F-43m BeTe(110) on Pca21 Bi2MoO6(100) by r²SCAN+rVV10 with HSE06 band edges -> valence band discontinuity ΔE_v (positive if higher in BeTe) 2.91 eV, conduction band discontinuity ΔE_c (positive if higher in BeTe) 2.25 eV
P-3m1 HfS2(0001) on F-43m CdSe(110) by r²SCAN+rVV10 with HSE06 band edges -> valence band discontinuity ΔE_v (positive if higher in HfS2) -0.482 eV, conduction band discontinuity ΔE_c (positive if higher in HfS2) -0.0259 eV
cubic HfO2(111)/Mg3Nb6O11(10-10) heterointerface, fit 2 by r²SCAN+rVV10 with HSE06 band edges -> valence band discontinuity ΔE_v (positive if higher in HfO2) -3.63 eV, conduction band discontinuity ΔE_c (positive if higher in HfO2) 0.619 eV
InAs(110)/LiC(011) heterointerface by r²SCAN+rVV10 with HSE06 band edges -> valence band discontinuity ΔE_v (positive if higher in InAs) 2.94 eV, conduction band discontinuity ΔE_c (positive if higher in InAs) -1.41 eV
R-3m Ba3V2O8(01-12) on F-43m BeTe(110) by r²SCAN+rVV10 with HSE06 band edges -> valence band discontinuity ΔE_v (positive if higher in Ba3V2O8) -4.04 eV, conduction band discontinuity ΔE_c (positive if higher in Ba3V2O8) -1.08 eV
Bi12GeO20(110)/Tm2O3(110) heterointerface by r²SCAN+rVV10 with HSE06 band edges (remark: 4f levels left out) -> valence band discontinuity ΔE_v (positive if higher in Bi12GeO20) 0.669 eV, conduction band discontinuity ΔE_c (positive if higher in Bi12GeO20) -1.60 eV
LaOS(201)/Cu2CdSiTe4(001) heterointerface by r²SCAN+rVV10 with HSE06 band edges -> valence band discontinuity ΔE_v (positive if higher in LaOS) -0.402 eV, conduction band discontinuity ΔE_c (positive if higher in LaOS) 0.972 eV
CdSnP2(101)/MoSe2(0001) heterointerface by r²SCAN+rVV10 with HSE06 band edges -> valence band discontinuity ΔE_v (positive if higher in CdSnP2) 0.446 eV, conduction band discontinuity ΔE_c (positive if higher in CdSnP2) 0.243 eV
BaTe(100)/NaF(100) heterointerface by r²SCAN+rVV10 with HSE06 band edges -> valence band discontinuity ΔE_v (positive if higher in BaTe) 4.80 eV, conduction band discontinuity ΔE_c (positive if higher in BaTe) -1.99 eV
MgO(100)/BiSe2(100) heterointerface by r²SCAN+rVV10 with HSE06 band edges -> valence band discontinuity ΔE_v (positive if higher in MgO) -1.43 eV, conduction band discontinuity ΔE_c (positive if higher in MgO) 4.32 eV
P63mc InN(0001)A on R-3m GeSb2Te4(0001) by r²SCAN+rVV10 with HSE06 band edges -> valence band discontinuity ΔE_v (positive if higher in InN) -1.50 eV, conduction band discontinuity ΔE_c (positive if higher in InN) -1.04 eV
RbYS2(11-20)/Si(100) heterointerface, fit 2 by r²SCAN+rVV10 with HSE06 band edges -> valence band discontinuity ΔE_v (positive if higher in RbYS2) -2.38 eV, conduction band discontinuity ΔE_c (positive if higher in RbYS2) -0.274 eV
hexagonal MoS2(0001)/PbZrO3(100) heterointerface by r²SCAN+rVV10 with HSE06 band edges -> valence band discontinuity ΔE_v (positive if higher in MoS2) -0.200 eV, conduction band discontinuity ΔE_c (positive if higher in MoS2) -2.29 eV
LaGaO3(100)/BaSiN2(010) heterointerface by r²SCAN+rVV10 with HSE06 band edges -> valence band discontinuity ΔE_v (positive if higher in LaGaO3) -4.05 eV, conduction band discontinuity ΔE_c (positive if higher in LaGaO3) -2.69 eV
Bi2OS2(001)/Ge(110) heterointerface, fit 2 by r²SCAN+rVV10 with HSE06 band edges -> valence band discontinuity ΔE_v (positive if higher in Bi2OS2) -1.27 eV, conduction band discontinuity ΔE_c (positive if higher in Bi2OS2) -1.01 eV
BaHfN2(001)/MoSe2(0001) heterointerface by r²SCAN+rVV10 with HSE06 band edges -> valence band discontinuity ΔE_v (positive if higher in BaHfN2) 0.770 eV, conduction band discontinuity ΔE_c (positive if higher in BaHfN2) 1.51 eV